Simulation summary

Calculations on BPH2 (No. 156) with r2SCAN+rVV10 yield an atomic volume of 10.8 Å^3/atom. Calculations on Na2TlAlS4 (I-4) with HSE06 hybrid DFT yield an atomic volume of 25.3 Å^3/atom.